compound	case	theory	total spin moment m_s of the cell [μ_B]	maximum local spin moment [μ_B]
WSTe	In on the W site (InW) (6-fold site) in a sheet, substituted fraction x = 1/12	r2SCAN	1	0.214